{"compound": "amorphous SiO2 with 4.1 OH per nm²", "system": "reaction O-H* + Ru(chd)(CO)3 → O-Ru(CO)3(chd·H)* (Ru(chd)(CO)3 = tricarbonyl(1,3-cyclohexadiene)ruthenium) at a full inhibitor layer of bis(dimethylamino)dimethylsilane (bound by SiMe2(NMe2)2 + H* → SiC4H12N* + C2H7N; 2.1 per nm²), 1.45 nm² cell", "method": "r²SCAN+rVV10", "remark": "not checked against measurements; from a constrained structure, not a true saddle; one patch of a glass that a learned potential made; the slab has a lower form", "ETS − E(separated reactants) [eV]": 3.75, "Ea from the adsorbed state [eV]": 4.49, "increase in TS energy caused by the inhibitor, relative to the uninhibited surface, each at its best site [eV]": 3.83}